Calculated properties

BaNb2O6 (Pbam) by r2SCAN with the gap of HSE06, with independent particles => highest principal refractive index at 450 nm 2.37
orthorhombic TiGeO₄ (Cmmm) by r2SCAN with the gap of HSE06, with independent particles => highest principal refractive index at 450 nm 2.45
triclinic MgTi₄O₉ (P1̄) by r2SCAN with the gap of HSE06, with independent particles => highest principal refractive index at 450 nm 2.51
trigonal Pb₂BiMgTiNbO₉ (P3c1) by r2SCAN with the gap of HSE06, with independent particles => highest principal refractive index at 450 nm 2.55
LuI3 (R-3c) by r2SCAN with the gap of HSE06, with independent particles => highest principal refractive index at 450 nm 2.37
PbBi2MgTi2O9 (P3c1) by r2SCAN with the gap of HSE06, with independent particles => highest principal refractive index at 450 nm 2.61
orthorhombic AlSiCN (Pmn2₁) by r2SCAN with the gap of HSE06, with independent particles => highest principal refractive index at 450 nm 2.41
scheelite-type lead molybdate by r2SCAN with the gap of HSE06, with independent particles => highest principal refractive index at 450 nm 2.49
orthorhombic ZnAlON (Pmc2₁) by r2SCAN with the gap of HSE06, with independent particles => highest principal refractive index at 450 nm 2.08